DFT results

We ran SCAN+rVV10 on a 2D slab of Bi2Sb4STe8 in Cm (2 layers) and found that its ionisation energy is 5.0 eV.
When W on the Nb site (WNb) (next to 8 Mo and 6 Nb) in Mo5Nb4 in P-3m1 (1 in 16) is calculated with MACE-MPA-0 (machine-learned potential), the ΔE_sub is 0.1 eV.